Simulation summary

compound & case & theory & remark & result \\
\hline
substitutional Se replacing the dangling-bond N of the Ga3 back-bonded site near a SiO$_2$–polar GaN interface & distance from interface 2 1.1 Å, within GaN, (000$\bar{1}$) N-face in contact with SiO$_2$ & HISS & one site in one model; its depth differs with its charge; the same calculation in HSE06 missed its lab check & (+2/+1) charge transition level above the VBM of GaN 0.39 eV \\
an O vacancy with added N near the interface of Al2O3 on GaN(0001) & 0.8 Å into the amorphous Al2O3 from interface 1, the Ga face, (0001), of GaN against Al2O3 & r2SCAN meta-GGA & one site in one model; the same calculation in HSE06 missed its lab check & (+1/0) charge transition level above the VBM of GaN 0.23 eV; (0/-1) charge transition level above the VBM of GaN 0.78 eV \\